Formula & Space group & Case & Functional & Remark & Result \\
\hline
C & Fd-3m & Ge on C's site next to Mg on C's site, in its lowest form at each charge & r2SCAN & - & relaxation volume for q = -1, EF at the VBM 19.4 Å³; defect relaxation volume in charge state -1 at EF = E_CBM 18.6 Å³; (dE_f/dε_∥)_min over orientations, (001) biaxial strain, tension positive, q = -1, EF = E_VBM -1014 meV/%; max. slope of formation energy vs. (001) biaxial tensile strain across orientational variants of the defect, q = -1, EF = VBM -891 meV/%; dE_f/dε for uniaxial stress ∥ [110] (ε > 0 in tension, q = -1, EF = E_VBM, min. over orientations) -564 meV/%; max ∂E_form/∂ε for [110] uniaxial stress, tension positive, maximum taken over orientations, charge state q = -1, εF = VBM -316 meV/% \\
anatase (TiO₂) & - & point defect Sᵢ, at the global minimum of its migration energy profile & PBEsol & not checked against measurements & relaxation volume for q = +2, EF at the VBM 12.9 Å³; defect relaxation volume in charge state +2 at EF = E_CBM 10.5 Å³ \\
Si & - & Bi_Si-Nᵢ associate, lowest-energy structure taken separately for each charge & r2SCAN & - & relaxation volume for q = +1, EF at the VBM 22.8 Å³; defect relaxation volume in charge state +1 at EF = E_CBM 19.9 Å³; (dE_f/dε_∥)_min over orientations, (001) biaxial strain, tension positive, q = +1, EF = E_VBM -239 meV/%; max. slope of formation energy vs. (001) biaxial tensile strain across orientational variants of the defect, q = +1, EF = VBM -46 meV/%; dE_f/dε for uniaxial stress ∥ [110] (ε > 0 in tension, q = +1, EF = E_VBM, min. over orientations) -136 meV/%; max ∂E_form/∂ε for [110] uniaxial stress, tension positive, maximum taken over orientations, charge state q = +1, εF = VBM 11 meV/% \\
MgO & - & Ti_Mg-V_Mg associate, lowest-energy structure taken separately for each charge & r2SCAN & not checked against measurements & relaxation volume of the defect with charge 0 0.8 Å³; min. slope of formation energy vs. (001) biaxial tensile strain across orientational variants of the defect, charge 0 -23 meV/%; max. slope of formation energy vs. (001) biaxial tensile strain across orientational variants of the defect, charge 0 9 meV/%; dE_f/dε for uniaxial stress ∥ [110] (ε > 0 in tension, q = 0, min. over orientations) -11 meV/%; strain derivative of the defect formation energy for uniaxial stress along [110] (tensile strain positive), charge state 0, maximum over defect orientations 12 meV/% \\
zinc-blende GaAs & F-43m & interstitial C, in its lowest form at each charge & DD-r²SCAN & - & relaxation volume for q = +1, EF at the VBM 15.0 Å³; defect relaxation volume in charge state +1 at EF = E_CBM 33.3 Å³; (dE_f/dε_∥)_min over orientations, (001) biaxial strain, tension positive, q = +1, EF = E_VBM -161 meV/%; max. slope of formation energy vs. (001) biaxial tensile strain across orientational variants of the defect, q = +1, EF = VBM 81 meV/%; dE_f/dε for uniaxial stress ∥ [110] (ε > 0 in tension, q = +1, EF = E_VBM, min. over orientations) -79 meV/%; max ∂E_form/∂ε for [110] uniaxial stress, tension positive, maximum taken over orientations, charge state q = +1, εF = VBM 91 meV/% \\
TiAl3 & I4/mmm & Ar trapped at a vacancy of Al, the lowest of the inequivalent Al sites, Ar next to 4 Ti and 8 Al & r2SCAN & rough, from a coarse k-mesh & V_rel 9.0 Å³ \\
low quartz (SiO₂) & - & Ga_Si-Hᵢ associate, lowest-energy structure taken separately for each charge & HSE06 & not checked against measurements & relaxation volume of the defect with charge 0 11.5 Å³; rate of change of formation energy with (001) in-plane biaxial tensile strain at charge 0 -53 meV/%; dE_f/dε for uniaxial stress ∥ [100] (ε > 0 in tension, q = 0, min. over orientations) -44 meV/%; strain derivative of the defect formation energy for uniaxial stress along [100] (tensile strain positive), charge state 0, maximum over defect orientations -6 meV/% \\
tetragonal rutile SnO₂ & - & Ta_Sn-Zn_Sn associate, lowest-energy structure taken separately for each charge & DD-r²SCAN & not checked against measurements & relaxation volume for q = +1, EF at the VBM 1.1 Å³; defect relaxation volume in charge state +1 at EF = E_CBM 9.7 Å³ \\
monoclinic HfO2 & P21/c & Ba on Hf's site next to S on O's site, in its lowest form at each charge & DD-r²SCAN & not checked against measurements & relaxation volume of the defect with charge 0 19.8 Å³; rate of change of formation energy with (001) in-plane biaxial tensile strain at charge 0 -492 meV/%; slope of defect formation energy vs. axial tensile strain, uniaxial stress in the [100] direction, q = 0 -162 meV/% \\
A-La₂O₃ & - & Si_La-Zr_La associate, lowest-energy structure taken separately for each charge & HSE06 & not checked against measurements & relaxation volume for q = +2, EF at the VBM -5.7 Å³; defect relaxation volume in charge state +2 at EF = E_CBM -4.0 Å³; strain derivative of the defect formation energy, dE_f/dε, for biaxial tension in the (001) plane, q = +2, EF at the VBM 408 meV/%; dE_f/dε for uniaxial stress ∥ [100] (ε > 0 in tension, q = +2, EF = E_VBM, min. over orientations) 68 meV/%; max ∂E_form/∂ε for [100] uniaxial stress, tension positive, maximum taken over orientations, charge state q = +2, εF = VBM 70 meV/% \\
NbSi₂ & P6₂22 & Oᵢ-V_Nb associate & r2SCAN & another form has nearly the same energy & Ω_rel (supercell size: 243 sites) 1.0 Å³; d_min(defect–Si) 1.73 Å; O defect to vacant-site-center distance 1.51 Å; Bader net charge of the oxygen atom forming the defect -1.66 e \\
theta-Al2O3 & C2/m & interstitial N, in the lowest form on its migration path & PBEsol & a rival form or path lies close; not checked against measurements & relaxation volume for q = -3, EF at the VBM 14.8 Å³; defect relaxation volume in charge state -3 at EF = E_CBM -6.7 Å³ \\
wurtzite AlN & P63mc & Ga on Al's site next to Si on Al's site, in its lowest form at each charge & HSE06 & not checked against measurements & relaxation volume for q = +1, EF at the VBM -1.4 Å³; defect relaxation volume in charge state +1 at EF = E_CBM 5.6 Å³; strain derivative of the defect formation energy, dE_f/dε, for biaxial tension in the (001) plane, q = +1, EF at the VBM 147 meV/%; dE_f/dε for uniaxial stress ∥ [100] (ε > 0 in tension, q = +1, EF = E_VBM, min. over orientations) 51 meV/%; max ∂E_form/∂ε for [100] uniaxial stress, tension positive, maximum taken over orientations, charge state q = +1, εF = VBM 53 meV/% \\
CaF₂ & Fm3̄m & Y_Ca-V_F associate, lowest-energy structure taken separately for each charge & DD-r²SCAN & not checked against measurements & relaxation volume of the defect with charge 0 3.1 Å³; rate of change of formation energy with (001) in-plane biaxial tensile strain at charge 0 -26 meV/%; dE_f/dε for uniaxial stress ∥ [110] (ε > 0 in tension, q = 0, min. over orientations) -10 meV/%; strain derivative of the defect formation energy for uniaxial stress along [110] (tensile strain positive), charge state 0, maximum over defect orientations -4 meV/% \\
hafnon (HfSiO₄) & - & B_Si-Y_Hf associate, lowest-energy structure taken separately for each charge & HSE06 & not checked against measurements & relaxation volume of the defect with charge 0 5.7 Å³; rate of change of formation energy with (001) in-plane biaxial tensile strain at charge 0 -89 meV/%; dE_f/dε for uniaxial stress ∥ [100] (ε > 0 in tension, q = 0, min. over orientations) -78 meV/%; strain derivative of the defect formation energy for uniaxial stress along [100] (tensile strain positive), charge state 0, maximum over defect orientations -7 meV/% \\
BN & F-43m & interstitial Fe, in the lowest form on its migration path & HSE06 & a rival form or path lies close; not checked against measurements & relaxation volume of the defect with charge 0 16.1 Å³ \\